r2SCAN meta-GGA run on GaRuNb [P6̄2m] finished: volume-normalized absorption cross section of a small nanosphere in water (400–700 nm) = 8.2 μm²/μm³, volume-normalized absorption cross section of a small nanosphere in water (700–1350 nm) = 1.9 μm²/μm³
r2SCAN meta-GGA run on Ga₃Rh₂RuMg₃ [P6̄2m] finished: volume-normalized absorption cross section of a small nanosphere in water (400–700 nm) = 18 μm²/μm³, volume-normalized absorption cross section of a small nanosphere in water (700–1350 nm) = 5.3 μm²/μm³
r2SCAN meta-GGA run on Zn₈Au₂Pt [C2/m] finished: volume-normalized absorption cross section of a small nanosphere in water (400–700 nm) = 18 μm²/μm³, volume-normalized absorption cross section of a small nanosphere in water (700–1350 nm) = 2.5 μm²/μm³
r2SCAN meta-GGA run on Cu₅Zr [P6/mmm] finished: volume-normalized absorption cross section of a small nanosphere in water (400–700 nm) = 18 μm²/μm³, volume-normalized absorption cross section of a small nanosphere in water (700–1350 nm) = 4.4 μm²/μm³